Calculated properties

ωB97X-D3(BJ) gives gaseous Ca(allyl)⁻ (singlet, anion of: (allyl)calcium) a Hirshfeld atomic charge of Ca of -0.42 e and a Hirshfeld partial charge on the allyl moiety of -0.58 e.

ωB97X-D3(BJ) predicts that gaseous CaBr (name: calcium monobromide) has a Hirshfeld atomic charge of Ca of 0.41 e, a Hirshfeld atomic charge of Br of -0.41 e, a Hirshfeld spin population on the Ca atom of 0.97 and a Hirshfeld spin population on the Br atom of 0.03.

ωB97X-D3(BJ) gives gaseous CaO⁺ (doublet, cation of: calcium monoxide) a Hirshfeld atomic charge of Ca of 1.36 e, a Hirshfeld atomic charge of O of -0.36 e, a Hirshfeld spin population on the Ca atom of 0.05 and a Hirshfeld spin population on the O atom of 0.95.